## TaTi2Si3C6 (P3m1)
PBEsol results
bulk modulus B: 197 GPa

## rhombohedral HfSn$_{3}$S$_{5}$Se$_{3}$ (R3m, rhombohedral)
MACE-MPA-0 (machine-learned potential) results
bulk modulus B: 33 GPa

## monoclinic IrCu$_{2}$Al (P2/m, monoclinic)
PET-OMAD-S (machine-learned potential) results
bulk modulus B: 185 GPa

## tetragonal K$_{2}$MgSiS$_{4}$ (I-42m, tetragonal)
MACE-MPA-0 (machine-learned potential) results
bulk modulus B: 26 GPa